V_O in a-In-Ga-Zn-O (In:Ga:Zn = 3:1:1), N = 168 atoms, sample 8, EF − E_CBM = 0, with respect to ½O2 by HSE06 (relaxed in HSE06) (remark: a learned potential made the glass; not checked against measurements) -> formation energy at the most stable site (charge +2) 1.23 eV, formation energy at the most stable site (charge 0) 2.53 eV